First-principles data

compound	symmetry	case	theory	remark	equilibrium activation energy of diffusion by V vacancies, from its most stable site (V-rich) [eV]	equilibrium activation energy of diffusion by V vacancies, from its most stable site (N-rich) [eV]
V2N	#162	Cr dissolved, Δμi ≤ 0 and vacancy E_f ≥ 0 as the only bounds on the rich limits, no limits from other compounds	optB86b-vdW on r2SCAN geometries	the same calculation in r2SCAN missed its lab check	5.36	3.72